r2SCAN gives an O atom (bonded to 1 In and 2 Ga; 2.88 Å from the defect) at an O vacancy holding two H (charge +2; as one H on metal and a hydroxyl; the missing O was bonded to 2 In and 1 Ga; nearest metals Ga at 1.8 Å, In at 2.3 Å, In at 2.4 Å, Ga at 3.2 Å and In at 3.4 Å) in low-density a-InGaZnO4 (ρ = 5.24 g/cm³) (remark: such values missed their lab check; a learned potential made the glass) a ¹⁷O NMR quadrupolar coupling parameter C_Q of 4.83 MHz and an electric field gradient asymmetry parameter of 0.18.

HSE06 on r²SCAN geometries predicts that an O atom (bonded to 4 In; 2.18 Å from the defect) at interstitial H (charge -1; as a hydroxyl; nearest metals Zn at 2.3 Å, Zn at 2.5 Å, In at 2.7 Å, In at 2.9 Å and In at 2.9 Å) in a-In-Zn-O (cation ratio In:Zn = 2:1) (remark: such values missed their lab check; a learned potential made the glass; it may ionize in a larger cell; metals trap two of the electrons, and in HSE06 such forms are almost never as stable as charge +1; includes a lasting rearrangement of the glass) has a ¹⁷O NMR quadrupolar coupling parameter C_Q of 3.14 MHz.

LAK on r²SCAN geometries gives an O atom (bonded to 3 In; 3.85 Å from the defect) at interstitial H (charge -1; as a hydroxyl; nearest metals Ga at 2.5 Å, In at 2.6 Å, Ga at 2.8 Å, In at 3.2 Å and In at 3.3 Å) in amorphous In-Ga oxide (In:Ga = 1:1) (remark: such values missed their lab check; a learned potential made the glass; metals trap two of the electrons, and in HSE06 such forms are almost never as stable as charge +1) a ¹⁷O NMR quadrupolar coupling parameter C_Q of 4.23 MHz.

LAK on r²SCAN geometries predicts that an O atom (bonded to 2 In and 1 Ga; 3.45 Å from the defect) at an O vacancy holding two H (charge +2; as one H on metal and a hydroxyl; the missing O was bonded to 2 In and 1 Ga; nearest metals Ga at 1.9 Å, In at 2.1 Å, In at 2.2 Å, Ga at 3.2 Å and Ga at 3.2 Å) in amorphous phase of In-Ga-Zn-O with 1:3:2 cation stoichiometry (remark: such values missed their lab check; a learned potential made the glass) has a ¹⁷O NMR quadrupolar coupling parameter C_Q of 3.70 MHz.

LAK on r²SCAN geometries predicts that an O atom (bonded to 2 Ga and 1 Zn; 3.57 Å from the defect) at interstitial H (charge -1; as H on metal; nearest metals Ga at 1.6 Å, Zn at 1.9 Å, Zn at 2.6 Å, Ga at 2.7 Å and Ga at 3.1 Å) in amorphous In-Ga-Zn oxide (In:Ga:Zn = 1:3:6) (remark: such values missed their lab check; a learned potential made the glass; usually not the lowest form at this charge) has a ¹⁷O NMR quadrupolar coupling parameter C_Q of 3.49 MHz.

r2SCAN gives an O atom (bonded to 4 Zn at 2.01 to 2.04 Å) in a-Ga-Zn-O (cation ratio Ga:Zn = 1:2) (defect-free, quenched sample 1) (remark: such values missed their lab check; a learned potential made the glass) a ¹⁷O NMR quadrupolar coupling parameter C_Q of 3.58 MHz and an electric field gradient asymmetry parameter of 0.37.

HSE06 on r²SCAN geometries predicts that an O atom (bonded to 2 In and 2 Zn; 2.96 Å from the defect) at interstitial H (charge -1; as H on metal; nearest metals Zn at 1.7 Å, In at 2.1 Å, Zn at 2.3 Å, Ga at 2.6 Å and In at 3.2 Å) in amorphous In-Ga-Zn oxide (In:Ga:Zn = 1:1:2) (remark: such values missed their lab check; a learned potential made the glass; usually not the lowest form at this charge; the sign means little, as η is near 1) has a ¹⁷O NMR quadrupolar coupling parameter C_Q of -1.93 MHz.

LAK on r²SCAN geometries predicts that an O atom (bonded to 3 In and 1 Zn at 1.93 to 2.61 Å) in amorphous phase of In-Ga-Zn-O with 2:2:1 cation stoichiometry (defect-free, quenched sample 8) (remark: such values missed their lab check; a learned potential made the glass) has a ¹⁷O NMR quadrupolar coupling parameter C_Q of 2.13 MHz.

r²SCAN with semicore states predicts that an O atom (bonded to 2 Ga and 1 Zn at 1.84 to 1.94 Å) in a-Ga-Zn-O (cation ratio Ga:Zn = 5:1) (defect-free, quenched sample 2) (remark: such values missed their lab check; a learned potential made the glass) has a ¹⁷O NMR quadrupolar coupling parameter C_Q of 4.13 MHz.

HSE06 on r²SCAN geometries gives an O atom (bonded to 3 In and 1 Zn; 3.16 Å from the defect) at interstitial H (charge -1; as H on metal; nearest metals In at 2.0 Å, In at 2.0 Å, Zn at 2.8 Å, In at 2.9 Å and In at 3.8 Å) in a-In-Zn-O (cation ratio In:Zn = 1:1) (remark: such values missed their lab check; a learned potential made the glass; usually not the lowest form at this charge; the sign means little, as η is near 1) a ¹⁷O NMR quadrupolar coupling parameter C_Q of -2.42 MHz.

LAK on r²SCAN geometries gives an O atom (bonded to 4 In; 3.22 Å from the defect) at an O vacancy (charge 0; the missing O was bonded to 3 In and 1 Zn; nearest metals Zn at 1.9 Å, In at 2.0 Å, In at 2.1 Å, In at 2.3 Å and In at 3.7 Å) in amorphous phase of In-Ga-Zn-O with 4:1:1 cation stoichiometry (remark: such values missed their lab check; a learned potential made the glass; it may ionize in a larger cell) a ¹⁷O NMR quadrupolar coupling parameter C_Q of -1.10 MHz.

HSE06 on r²SCAN geometries gives an O atom (bonded to 2 Ga at 1.79 to 1.81 Å) in amorphous In-Ga-Zn oxide (In:Ga:Zn = 1:2:1) (defect-free, quenched sample 4) (remark: such values missed their lab check; a learned potential made the glass) a ¹⁷O NMR quadrupolar coupling parameter C_Q of -6.31 MHz.

LAK on r²SCAN geometries gives an O atom (bonded to 3 In and 1 Ga at 1.84 to 2.53 Å) in amorphous phase of In-Ga-Zn-O with 2:1:1 cation stoichiometry (defect-free, quenched sample 6) (remark: such values missed their lab check; a learned potential made the glass) a ¹⁷O NMR quadrupolar coupling parameter C_Q of 3.33 MHz.

LAK on r²SCAN geometries gives an O atom (bonded to 2 In and 2 Zn; 3.99 Å from the defect) at interstitial H (charge +1; as a hydroxyl; nearest metals In at 2.6 Å, In at 2.7 Å, In at 2.7 Å, Zn at 2.9 Å and Ga at 3.0 Å) in amorphous phase of In-Ga-Zn-O with 3:1:2 cation stoichiometry (remark: such values missed their lab check; a learned potential made the glass; the structure isn't a minimum in HSE06) a ¹⁷O NMR quadrupolar coupling parameter C_Q of -2.10 MHz.

LAK on r²SCAN geometries predicts that an O atom (bonded to 4 In; 3.10 Å from the defect) at interstitial H (charge -1; as a hydroxyl; nearest metals Zn at 2.3 Å, Zn at 2.5 Å, Zn at 2.7 Å, In at 2.7 Å and In at 2.8 Å) in amorphous phase of In-Ga-Zn-O with 4:2:3 cation stoichiometry (remark: such values missed their lab check; a learned potential made the glass; it may ionize in a larger cell; metals trap two of the electrons, and in HSE06 such forms are almost never as stable as charge +1) has a ¹⁷O NMR quadrupolar coupling parameter C_Q of -2.13 MHz.

LAK on r²SCAN geometries gives an O atom (bonded to 3 In at 2.12 to 2.15 Å) in amorphous phase of In-Ga-Zn-O with 3:1:1 cation stoichiometry (defect-free, quenched sample 3) (remark: such values missed their lab check; a learned potential made the glass) a ¹⁷O NMR quadrupolar coupling parameter C_Q of 4.25 MHz.

LAK on r²SCAN geometries predicts that an O atom (bonded to 3 In; 2.97 Å from the defect) at an O vacancy holding one H (charge +1; as H on metal; the missing O was bonded to 4 In; nearest metals In at 2.2 Å, In at 2.2 Å, In at 2.5 Å, In at 3.1 Å and Zn at 3.4 Å) in amorphous phase of In-Ga-Zn-O with 10:1:1 cation stoichiometry (remark: such values missed their lab check; a learned potential made the glass) has a ¹⁷O NMR quadrupolar coupling parameter C_Q of 4.46 MHz.

LAK on r²SCAN geometries predicts that an O atom (bonded to 1 In, 1 Ga and 2 Zn; 3.39 Å from the defect) at an O vacancy holding two H (charge +2; as one H on metal and a hydroxyl; the missing O was bonded to 2 In, 1 Ga and 1 Zn; nearest metals Zn at 1.9 Å, In at 2.2 Å, Ga at 2.4 Å, In at 2.6 Å and Zn at 3.2 Å) in amorphous phase of In-Ga-Zn-O with 2:1:2 cation stoichiometry (remark: such values missed their lab check; a learned potential made the glass) has a ¹⁷O NMR quadrupolar coupling parameter C_Q of 3.10 MHz.

r2SCAN predicts that an O atom (bonded to 2 In and 1 Ga; 3.40 Å from the defect) at an O vacancy (charge +2; the missing O was bonded to 2 In and 1 Ga; nearest metals In at 2.0 Å, In at 2.4 Å, Ga at 2.6 Å, Ga at 3.0 Å and Ga at 3.4 Å) in amorphous phase of In-Ga-Zn-O with 3:2:1 cation stoichiometry (remark: such values missed their lab check; a learned potential made the glass) has a ¹⁷O NMR quadrupolar coupling parameter C_Q of 5.69 MHz and an electric field gradient asymmetry parameter of 0.74.

LAK on r²SCAN geometries predicts that an O atom (bonded to 1 Ga and 3 Zn at 1.83 to 2.19 Å) in amorphous In-Ga-Zn oxide (In:Ga:Zn = 2:3:1) (defect-free, quenched sample 2) (remark: such values missed their lab check; a learned potential made the glass; the sign means little, as η is near 1) has a ¹⁷O NMR quadrupolar coupling parameter C_Q of -2.36 MHz.

LAK on r²SCAN geometries predicts that an O atom (bonded to 4 In; 2.76 Å from the defect) at an O vacancy holding one H (charge +1; as H on metal; the missing O was bonded to 3 In; nearest metals In at 2.0 Å, In at 2.2 Å, In at 2.5 Å, In at 3.2 Å and In at 3.7 Å) in am-In2O3 (remark: such values missed their lab check; a learned potential made the glass) has a ¹⁷O NMR quadrupolar coupling parameter C_Q of -3.23 MHz.

LAK on r²SCAN geometries gives an O atom (bonded to 2 In and 2 Zn; 3.35 Å from the defect) (the lower in coupling of 2 such) at interstitial H (charge -1; as a hydroxyl; nearest metals Zn at 2.3 Å, Zn at 2.4 Å, In at 2.7 Å, Zn at 2.7 Å and Zn at 2.8 Å) in amorphous In-Zn oxide (In:Zn = 1:3) (remark: such values missed their lab check; a learned potential made the glass; it may ionize in a larger cell; metals trap two of the electrons, and in HSE06 such forms are almost never as stable as charge +1; the sign means little, as η is near 1) a ¹⁷O NMR quadrupolar coupling parameter C_Q of -1.66 MHz.